DFT results

formula	method	minimum distance across the interface d_min [Å]	interface dipole potential [eV]
P-6m2 ZrTe(11-20) on P63mc ZnS(0001)A [4H polytype]	r2SCAN+rVV10	2.44	-1.31
I-4 Ni3P(101) on P4bm Ba2TiSi2O8(100)	r2SCAN+rVV10	1.88	1.42
P63/mmc Zn(0001) on Pnma YF3(010)	r2SCAN+rVV10	2.66	0.36
Pm-3m NiAl(111) on R3m InSe(0001)	r2SCAN+rVV10	2.28	0.04
I4/mmm TiH2(101) on Immm Sr2PdO3(001)	r2SCAN+rVV10	1.86	1.97
MoO2(001) (P4_2/mnm)/LiCl(100) (Fm-3m)	r2SCAN+rVV10	1.90	0.64
Mo2B(101) (I4/mcm)/MoS2(0001) (R3m)	r2SCAN+rVV10	2.36	-0.74
CuTe(001) (Pmmn)/AgGaS2(110) (I-42d)	r2SCAN+rVV10	3.48	-0.16